DFT results

HSE06 on r²SCAN geometries run on amorphous In-Ga-Zn oxide (In:Ga:Zn = 1:3:6), Zn atom (neighbours O at 1.96, 1.98, 2.01, 2.08 and 2.28 Å; nearest metal Ga at 2.86 Å; 4.99 Å from the defect) at an O vacancy holding one H (charge 0; as H on metal; the missing O was bonded to 1 In, 1 Ga and 1 Zn; nearest metals Ga at 2.1 Å, Zn at 2.2 Å, In at 2.2 Å, Zn at 3.3 Å and Zn at 3.5 Å) (remark: a learned potential made the glass; it may ionize in a larger cell; this form is never the stable one in HSE06) finished: integrated s spin density within the atom's PAW sphere = 0.006 electrons, p-orbital spin population in the atom's PAW sphere = 0.003 electrons, nd↑ − nd↓ in the atom's PAW sphere = 0.000 electrons
HSE06 on r²SCAN geometries run on amorphous 1:4:1 indium-gallium-zinc oxide, O atom (neighbours Ga at 1.87 Å (which has 4 O), Ga at 1.92 Å (4 O), Ga at 1.93 Å (3 O); 2.7 Å from the defect) at an O vacancy holding one H (charge 0; as H on metal; the missing O was bonded to 1 In and 2 Ga; nearest metals Ga at 1.7 Å, In at 2.2 Å, Ga at 2.9 Å, Ga at 3.2 Å and Ga at 3.6 Å) (remark: a learned potential made the glass; it may ionize in a larger cell; this form is never the stable one in HSE06) finished: integrated s spin density within the atom's PAW sphere = 0.017 electrons, p-orbital spin population in the atom's PAW sphere = 0.067 electrons
r²SCAN run on amorphous oxide of In and Zn in the atomic ratio 1:1, Zn atom (neighbours O at 1.88, 1.90 and 1.95 Å; nearest metal In at 3.02 Å; 4.5 Å from the defect) at an O vacancy holding one H (charge 0; as H on metal; the missing O was bonded to 3 In; nearest metals In at 2.0 Å, In at 2.3 Å, Zn at 2.8 Å, In at 2.8 Å and Zn at 3.2 Å) (remark: a learned potential made the glass; it may ionize in a larger cell; this form is never the stable one in HSE06) finished: integrated s spin density within the atom's PAW sphere = 0.008 electrons, p-orbital spin population in the atom's PAW sphere = 0.020 electrons, nd↑ − nd↓ in the atom's PAW sphere = 0.014 electrons
LAK on r²SCAN geometries run on amorphous In-Zn oxide (In:Zn = 5:1), H atom (neighbours In at 1.91 Å (which has 4 O), In at 1.96 Å (5 O); nearest O at 2.62 and 2.71 Å) at an O vacancy holding one H (charge 0; as H on metal; the missing O was bonded to 4 In; nearest metals In at 1.8 Å, In at 2.4 Å, In at 2.7 Å, In at 2.7 Å and Zn at 3.4 Å) (remark: a learned potential made the glass; it may ionize in a larger cell; this form is never the stable one in HSE06) finished: integrated s spin density within the atom's PAW sphere = 0.016 electrons
HSE06 on r²SCAN geometries run on amorphous 1:2:1 indium-gallium-zinc oxide, Ga atom (neighbours O at 1.83, 1.89 and 1.90 Å; H at 1.58 Å; nearest metal Zn at 3.04 Å; 1.58 Å from the defect) at an O vacancy holding one H (charge 0; as H on metal; the missing O was bonded to 2 Ga and 1 Zn; nearest metals Ga at 1.7 Å, Ga at 1.9 Å, Zn at 2.6 Å, Ga at 3.0 Å and Ga at 3.2 Å) (remark: a learned potential made the glass; it may ionize in a larger cell; this form is never the stable one in HSE06) finished: integrated s spin density within the atom's PAW sphere = 0.030 electrons, p-orbital spin population in the atom's PAW sphere = 0.029 electrons, nd↑ − nd↓ in the atom's PAW sphere = 0.003 electrons
r²SCAN run on amorphous In-Ga-Zn oxide (In:Ga:Zn = 5:1:6), O atom (neighbours Zn at 1.96 Å (which has 4 O), Zn at 2.13 Å (4 O), In at 2.17 Å (5 O), In at 2.30 Å (4 O); 2.91 Å from the defect) at an O vacancy with one H 2.4 Å away (charge 0; as H on metal; the missing O was bonded to 2 In and 2 Zn; the metals nearest to the vacant site are In at 1.8 Å, In at 2.0 Å, In at 2.5 Å, Zn at 2.5 Å and Zn at 2.8 Å) (remark: a learned potential made the glass; it may ionize in a larger cell; this form is never the stable one in HSE06) finished: integrated s spin density within the atom's PAW sphere = 0.007 electrons, p-orbital spin population in the atom's PAW sphere = 0.049 electrons
LAK on r²SCAN geometries run on amorphous oxide of Ga and Zn in the atomic ratio 5:1, Ga atom (neighbours O at 1.82, 1.83 and 1.84 Å; nearest metal Ga at 2.80 Å; 1.68 Å from the defect) at an O vacancy with one H 2.5 Å away (charge 0; as H on metal; the missing O was bonded to 2 Ga and 1 Zn; the metals nearest to the vacant site are Ga at 1.7 Å, Ga at 1.8 Å, Zn at 2.4 Å, Ga at 2.9 Å and Ga at 3.1 Å) (remark: a learned potential made the glass; this form is never the stable one in HSE06) finished: integrated s spin density within the atom's PAW sphere = 0.027 electrons, p-orbital spin population in the atom's PAW sphere = 0.067 electrons, nd↑ − nd↓ in the atom's PAW sphere = 0.020 electrons
HSE06 on r²SCAN geometries run on InGaZnO4 in a low-density amorphous state at 5.53 g/cm³, In atom (neighbours O at 2.07, 2.09, 2.16, 2.17 and 2.21 Å; nearest metal Ga at 3.00 Å; 5.84 Å from the defect) at an O vacancy holding one H (charge 0; as H on metal; the missing O was bonded to 1 In, 1 Ga and 1 Zn; nearest metals Ga at 1.7 Å, Zn at 2.2 Å, In at 2.6 Å, Zn at 3.1 Å and Zn at 3.5 Å) (remark: a learned potential made the glass; this form is never the stable one in HSE06) finished: integrated s spin density within the atom's PAW sphere = 0.006 electrons, p-orbital spin population in the atom's PAW sphere = 0.003 electrons, nd↑ − nd↓ in the atom's PAW sphere = 0.001 electrons
LAK on r²SCAN geometries run on amorphous Ga2O3 (a-Ga2O3), Ga atom (neighbours O at 1.89, 1.90, 1.91, 1.92 and 1.99 Å; nearest metal Ga at 2.76 Å; 4.85 Å from the defect) at an O vacancy holding one H (charge 0; as H on metal; the missing O was bonded to 3 Ga; nearest metals Ga at 2.0 Å, Ga at 2.1 Å, Ga at 2.1 Å, Ga at 3.0 Å and Ga at 3.2 Å) (remark: a learned potential made the glass; this form is never the stable one in HSE06) finished: integrated s spin density within the atom's PAW sphere = 0.001 electrons, p-orbital spin population in the atom's PAW sphere = 0.002 electrons, nd↑ − nd↓ in the atom's PAW sphere = 0.005 electrons
HSE06 on r²SCAN geometries run on amorphous oxide of In and Ga in the atomic ratio 1:2, H atom (neighbours Ga at 1.70 Å (which has 4 O), In at 1.83 Å (4 O); nearest O at 2.25 and 2.50 Å) at an O vacancy with one H 2.4 Å away (charge 0; as H on metal; the missing O was bonded to 2 In and 1 Ga; the metals nearest to the vacant site are Ga at 1.7 Å, In at 2.0 Å, In at 2.6 Å, In at 3.1 Å and Ga at 3.5 Å) (remark: a learned potential made the glass; this form is never the stable one in HSE06) finished: integrated s spin density within the atom's PAW sphere = 0.006 electrons
r²SCAN run on amorphous In-Ga-Zn oxide (In:Ga:Zn = 10:1:1), In atom (neighbours O at 2.16, 2.16, 2.18, 2.19, 2.27 and 2.42 Å; nearest metal In at 3.22 Å; 6.21 Å from the defect) at an O vacancy holding one H (charge 0; as H on metal; the missing O was bonded to 2 In and 1 Ga; nearest metals Ga at 2.1 Å, In at 2.4 Å, In at 2.8 Å, In at 3.2 Å and In at 3.5 Å) (remark: a learned potential made the glass; it may ionize in a larger cell; this form is never the stable one in HSE06) finished: integrated s spin density within the atom's PAW sphere = 0.004 electrons, p-orbital spin population in the atom's PAW sphere = 0.002 electrons, nd↑ − nd↓ in the atom's PAW sphere = 0.001 electrons
r²SCAN run on amorphous In-Ga-Zn oxide (In:Ga:Zn = 2:3:1), In atom (neighbours O at 2.07, 2.09, 2.09, 2.16 and 2.59 Å; nearest metal Ga at 3.04 Å; 1.97 Å from the defect) at an O vacancy (charge +1; the missing O was bonded to 1 In and 2 Ga; nearest metals Ga at 1.8 Å, In at 2.0 Å, Ga at 2.2 Å, Zn at 3.0 Å and In at 3.2 Å) (remark: a learned potential made the glass; this form is never the stable one in HSE06) finished: integrated s spin density within the atom's PAW sphere = 0.026 electrons, p-orbital spin population in the atom's PAW sphere = 0.034 electrons, nd↑ − nd↓ in the atom's PAW sphere = 0.016 electrons
HSE06 on r²SCAN geometries run on amorphous In-Ga-Zn oxide (In:Ga:Zn = 1:1:2), O atom (neighbours Ga at 1.86 Å (which has 3 O), Zn at 1.96 Å (4 O), Zn at 2.09 Å (5 O), Zn at 2.10 Å (4 O); 3.26 Å from the defect) at an O vacancy with one H 3.4 Å away (charge 0; as H on metal; the missing O was bonded to 2 Ga and 1 Zn; the metals nearest to the vacant site are Ga at 1.3 Å, Ga at 2.0 Å, Zn at 2.6 Å, Zn at 3.1 Å and Zn at 3.4 Å) (remark: a learned potential made the glass; this form is never the stable one in HSE06) finished: integrated s spin density within the atom's PAW sphere = 0.003 electrons, p-orbital spin population in the atom's PAW sphere = 0.057 electrons
LAK on r²SCAN geometries run on amorphous oxide of Ga and Zn in the atomic ratio 1:2, Zn atom (neighbours O at 1.98, 2.09 and 2.10 Å; H at 1.75 Å; nearest metal Ga at 2.74 Å; 1.68 Å from the defect) at an O vacancy holding one H (charge 0; as H on metal; the missing O was bonded to 2 Ga and 1 Zn; nearest metals Zn at 1.7 Å, Ga at 2.1 Å, Ga at 2.1 Å, Ga at 3.4 Å and Zn at 3.4 Å) (remark: a learned potential made the glass; it may ionize in a larger cell; this form is never the stable one in HSE06) finished: integrated s spin density within the atom's PAW sphere = 0.007 electrons, p-orbital spin population in the atom's PAW sphere = 0.013 electrons, nd↑ − nd↓ in the atom's PAW sphere = 0.013 electrons
HSE06 on r²SCAN geometries run on amorphous Ga-Zn oxide (Ga:Zn = 1:5), Zn atom (neighbours O at 1.94, 1.96, 2.00 and 2.09 Å; nearest metal Ga at 2.86 Å; 4.67 Å from the defect) at an O vacancy with one H 2.4 Å away (charge 0; as H on metal; the missing O was bonded to 1 Ga and 3 Zn; the metals nearest to the vacant site are Ga at 1.7 Å, Zn at 2.1 Å, Zn at 2.1 Å, Zn at 2.5 Å and Ga at 3.2 Å) (remark: a learned potential made the glass; this form is never the stable one in HSE06) finished: integrated s spin density within the atom's PAW sphere = 0.001 electrons, p-orbital spin population in the atom's PAW sphere = 0.001 electrons, nd↑ − nd↓ in the atom's PAW sphere = 0.001 electrons
LAK on r²SCAN geometries run on amorphous In-Ga oxide (In:Ga = 3:1), O atom (neighbours In at 2.06 Å (which has 5 O), In at 2.07 Å (5 O), In at 2.14 Å (5 O); 1.8 Å from the defect) at an O vacancy with one H 3.2 Å away (charge 0; as H on metal; the missing O was bonded to 4 In; the metals nearest to the vacant site are In at 1.9 Å, In at 2.0 Å, In at 2.4 Å, In at 3.8 Å and In at 3.8 Å) (remark: a learned potential made the glass; it may ionize in a larger cell; this form is never the stable one in HSE06) finished: integrated s spin density within the atom's PAW sphere = 0.006 electrons, p-orbital spin population in the atom's PAW sphere = 0.035 electrons
HSE06 on r²SCAN geometries run on amorphous 2:1:3 indium-gallium-zinc oxide, In atom (neighbours O at 2.12, 2.17, 2.17, 2.23, 2.32 and 2.53 Å; nearest metal In at 3.26 Å; 5.07 Å from the defect) at an O vacancy holding one H (charge 0; as H on metal; the missing O was bonded to 1 In and 2 Zn; nearest metals Zn at 1.9 Å, In at 2.2 Å, Zn at 2.2 Å, In at 2.8 Å and Zn at 3.1 Å) (remark: a learned potential made the glass; it may ionize in a larger cell; this form is never the stable one in HSE06) finished: integrated s spin density within the atom's PAW sphere = 0.003 electrons, p-orbital spin population in the atom's PAW sphere = 0.000 electrons, nd↑ − nd↓ in the atom's PAW sphere = 0.000 electrons
HSE06 on r²SCAN geometries run on amorphous 1:3:2 indium-gallium-zinc oxide, O atom (neighbours Ga at 2.01 Å (which has 5 O), Zn at 2.04 Å (4 O), In at 2.20 Å (4 O), In at 2.20 Å (5 O); 3.93 Å from the defect) at an O vacancy holding one H (charge 0; as H on metal; the missing O was bonded to 1 In and 2 Ga; nearest metals Ga at 1.8 Å, Ga at 2.0 Å, In at 2.4 Å, Zn at 3.3 Å and In at 3.6 Å) (remark: a learned potential made the glass; this form is never the stable one in HSE06) finished: integrated s spin density within the atom's PAW sphere = 0.015 electrons, p-orbital spin population in the atom's PAW sphere = 0.099 electrons
LAK on r²SCAN geometries run on amorphous In-Zn oxide (In:Zn = 1:5), O atom (neighbours Zn at 1.91 Å (which has 4 O), Zn at 1.92 Å (4 O), Zn at 2.12 Å (5 O), Zn at 2.14 Å (4 O); 2.78 Å from the defect) at an O vacancy with one H 2.1 Å away (charge 0; as H on metal; the missing O was bonded to 4 Zn; the metals nearest to the vacant site are Zn at 1.9 Å, Zn at 2.0 Å, Zn at 2.1 Å, Zn at 2.4 Å and Zn at 2.7 Å) (remark: a learned potential made the glass; it may ionize in a larger cell; this form is never the stable one in HSE06) finished: integrated s spin density within the atom's PAW sphere = 0.007 electrons, p-orbital spin population in the atom's PAW sphere = 0.050 electrons
HSE06 on r²SCAN geometries run on amorphous 5:1:3 indium-gallium-zinc oxide, O atom (neighbours Ga at 1.86 Å (which has 4 O), Zn at 1.99 Å (3 O), Zn at 2.13 Å (4 O), In at 2.20 Å (5 O); 2.46 Å from the defect) at an O vacancy holding one H (charge 0; as H on metal; the missing O was bonded to 2 In and 2 Zn; nearest metals Zn at 2.0 Å, In at 2.1 Å, In at 2.1 Å, Zn at 3.2 Å and Zn at 3.5 Å) (remark: a learned potential made the glass; it may ionize in a larger cell; this form is never the stable one in HSE06) finished: integrated s spin density within the atom's PAW sphere = 0.006 electrons, p-orbital spin population in the atom's PAW sphere = 0.040 electrons
r²SCAN run on amorphous 1:1:4 indium-gallium-zinc oxide, H atom (neighbours Zn at 1.64 Å (which has 3 O), In at 2.13 Å (6 O); nearest O at 2.60 and 2.65 Å) at an O vacancy with one H 2.3 Å away (charge 0; as H on metal; the missing O was bonded to 1 In and 3 Zn; the metals nearest to the vacant site are Zn at 1.7 Å, Zn at 1.8 Å, Zn at 1.8 Å, In at 2.3 Å and Ga at 3.6 Å) (remark: a learned potential made the glass; it may ionize in a larger cell; this form is never the stable one in HSE06) finished: integrated s spin density within the atom's PAW sphere = 0.037 electrons